## tetragonal Au4 Rh1 Y5 [P4/mmm, tetragonal]
MS0 results
near-Fermi-level density of states (DOS, window half-width ≈ 0.4 eV): 0.578 states/eV per atom

## rhombohedral Mg1 O8 Pt3 [R-3m, rhombohedral], Cu_i^0, 48 atoms/cell
HSE06+D3(BJ) results
remark: doubtful: the cells may be in different spin or electronic states, so their differences needn't come from the stated change
calculated widest band gap in the vicinity of the Fermi level: 1.394 eV

## monoclinic N6 Ti1 Y5(010) [C2/m, monoclinic], 15.1 Å slab
r2SCAN results
calculated bandgap energy: 0.00 eV

## tetragonal Hf1 Ni4 Ti5 Zn2 [I4/mmm, tetragonal]
GAM results
remark: doubtful: it includes the strain energy of another functional's geometry
E_form: -0.19 eV/atom

## rhombohedral Ga1 In4 Se2 Te3(11-20) [R-3m, rhombohedral], 6.3 Å slab
HSE06 results
calculated bandgap energy: 0.00 eV

## orthorhombic Ag1 As2 Cu1 In4 Te4 [C222, orthorhombic]
PBEsol results
remark: doubtful: it relaxed to a cell whose proportions differ from the given one's by over 8%
E_form: -0.21 eV/atom

## CuBO2 [I-42d], (110) surface, 9.1 Å film
r²SCAN+D3(BJ)-ATM results
CBM depth below vacuum: 3.42 eV

## orthorhombic Ge2 Mo1 V1 Zr1 [Pmc21, orthorhombic]
PBEsol results
volume: 15.9 Å3/atom

## tetragonal Ga1 Se1 Zr1 [P4/nmm, tetragonal], Ga_i^0, 24-atom simulation cell, with respect to the elemental phases
LDA results
remark: doubtful: it includes the strain energy of another functional's geometry
formation energy E_f: 0.24 eV

## smirnite (Bi2TeO5), Hf_Bi (3-fold site), 1 in every 8 substituted
r²SCAN+D3(BJ) results
remark: doubtful
energy of substitution: -5.00 eV

## tetragonal Mo1 W8 [I4/mmm, tetragonal], N_i^0, supercell size: 27 atoms, chemical potential limit: W-rich
r²SCAN-L results
remark: doubtful: it includes the strain energy of another functional's geometry
formation energy E_f: 1.52 eV

## orthorhombic Mo1 Nb1 Ta1 W1 [Cmm2, orthorhombic], Zr_Ta, 1 in every 9 substituted
HSE06 results
energy of substitution: 0.94 eV

## Ti4Mn2FePd [I-4m2]
BEEF-vdW results
near-Fermi-level density of states (DOS, window half-width ≈ 0.4 eV): 0.597 states/eV per atom

## tetragonal Ca2 Pd9 Zr1 [P4/mmm, tetragonal], Zr_Ca^0, 24 atoms/cell
r²SCAN+SOC results
near-Fermi-level density of states (DOS, window half-width ≈ 0.4 eV): 0.534 states/eV per atom

## InSb2S4Cl [C2/m]
rev-vdW-DF2 results
E_form: -0.61 eV/atom

## Pd3NiGe4 [Pm], As substituting for Ge (next to 2 Ge, 2 Ni and 4 Pd), 1 in 16
r²SCAN+SOC results
near-Fermi-level density of states (DOS, window half-width ≈ 0.4 eV): 0.307 states/eV per atom

## monoclinic As2 W1 [C2/m, monoclinic], Li_W, 1 in every 12 substituted
AM05 results
near-Fermi-level density of states (DOS, window half-width ≈ 0.4 eV): 0.380 states/eV per atom

## monoclinic Ir1 Ni4 Pd3 Si8 [Cm, monoclinic]
r2SCAN results
a-axis length: 11.79 Å
b: 6.787 Å
unit cell dimension c: 5.329 Å

## rhombohedral Co3 Ni1(11-20) [R-3m, rhombohedral], 7.3 Å slab
HSE06 results
calculated bandgap energy: 0.00 eV

## tetragonal Al1 Mg1 Pt2(100) [I4/mmm, tetragonal], 10.2 Å slab
vdW-DF-cx results
near-Fermi-level density of states (DOS, window half-width ≈ 0.2 eV): 0.417 states/eV per atom

## Pd3In7 [Im-3m]
PBEsol results
near-Fermi-level density of states (DOS, window half-width ≈ 0.4 eV): 0.226 states/eV per atom

## Na2GaBO4 [I-4]
TASK results
harmonic mean of the directional hole effective masses: 2.910 m_0

## hexagonal Gd2O2S [P-3m1], (10-11) surface, 8.9 Å film
HISS results
CBM depth below vacuum: 1.34 eV

## SnSiGe2 [P-4m2], neutral Sn vacancy, 32-atom cell, from the pure elements
SCAN+rVV10 results
remark: doubtful: it includes the strain energy of another functional's geometry
formation energy E_f: 2.31 eV

## monoclinic O2 Y1(010) [C2/m, monoclinic], 3.7 Å slab
HISS results
calculated bandgap energy: 4.87 eV

## Ni3 V1, thin (10-10)-oriented layer, ca. 8 Å thick, outermost nickel exchanged for palladium
PBEsol results
vacuum work function: 5.03 eV

## TiVO4 [Imm2], (010) surface, 5.6 Å film
PBEsol results
maximum local spin moment: 0.712 μ_B

## monoclinic Cu2 S3 Zr1(100) [C2/m, monoclinic], 9.1 Å slab
HISS results
remark: doubtful: it includes the strain energy of another functional's geometry
γ_surf: 0.27 J m-2

## tetragonal Nb1 Ta7 [I4/mmm, tetragonal], Zr_Ta (site 1 of 3), Zr doping level: 3.57%
r2SCAN results
near-Fermi-level density of states (DOS, window half-width ≈ 0.4 eV): 1.311 states/eV per atom

## TlNiO3 [Pnma], (001) surface, 10.4 Å film
PBEsol results
remark: doubtful
vacuum work function: 5.80 eV

## hexagonal Al6 Co1 Ni1 [P-6m2, hexagonal], Zn_Al (next to 3 Ni), Zn doping level: 16.7%
PBEsol results
near-Fermi-level density of states (DOS, window half-width ≈ 0.4 eV): 0.223 states/eV per atom

## tetragonal As7 Ga1 In6 [I-4m2, tetragonal], Li_i^0, 28 atoms/cell
PBEsol results
calculated energy gap between occupied and unoccupied states: 0.000 eV